First-principles data

formula & symmetry & functional & result \\
\hline
Li$_2$SiO$_3$ & #36 & r2SCAN & hydrostatic piezoelectric coefficient 2.4 pC/N; least principal strain coefficient in a field along the polar axis -4.3 pC/N; largest piezoelectric shear coefficient 11.5 pC/N; largest coupling of a shear thickness vibration 10.5 % \\
Li2CaSnS4 & I-42m & r2SCAN & hydrostatic piezoelectric coefficient 0.0 pC/N; largest piezoelectric shear coefficient 143.8 pC/N; largest coupling of a shear thickness vibration 33.6 % \\
SrBi$_2$O$_3$(TeO$_3$) & #36 & r2SCAN & hydrostatic piezoelectric coefficient 1.7 pC/N; least principal strain coefficient in a field along the polar axis -4.5 pC/N; largest piezoelectric shear coefficient 17.3 pC/N; largest coupling of a shear thickness vibration 3.8 % \\
NaH & #216 & r2SCAN & hydrostatic piezoelectric coefficient 0.0 pC/N; largest piezoelectric shear coefficient 27.8 pC/N; largest coupling of a shear thickness vibration 17.3 % \\
BeSnF$_4$ & #20 & r2SCAN & hydrostatic piezoelectric coefficient 0.0 pC/N; largest piezoelectric shear coefficient 8.6 pC/N; largest coupling of a shear thickness vibration 1.2 % \\
SrCaICl3 & P21 & r2SCAN+rVV10 & hydrostatic piezoelectric coefficient 35.1 pC/N; largest piezoelectric shear coefficient 34.9 pC/N \\
NaSrBrCl$_2$ & #186 & r2SCAN & hydrostatic piezoelectric coefficient 36.0 pC/N; largest piezoelectric shear coefficient 65.3 pC/N; largest coupling of a shear thickness vibration 18.2 % \\